First-principles data

compound & space group & functional & remark & result \\
\hline
triclinic TiAgCl₆ & P1̄, no. 2 & DFT-HSE06 & doubtful: it relaxed to a cell whose proportions differ from the given one's by over 8% & hole effective mass (harmonic mean over directions) 2.070 m₀; highest spin moment of any atom 0.369 μB \\
tetragonal Pb₄SSe₂Te & P4/mmm, no. 123 & DFT-r2SCAN & - & hole effective mass (harmonic mean over directions) 0.142 m₀ \\
tetragonal ZrPbO₄ & I4̄m2, no. 119 & DFT-PBEsol & doubtful & hole effective mass (harmonic mean over directions) 3.585 m₀ \\
monoclinic BaSiTe₃ & C2/m, no. 12 & MGGAC & doubtful & hole effective mass (harmonic mean over directions) 0.602 m₀ \\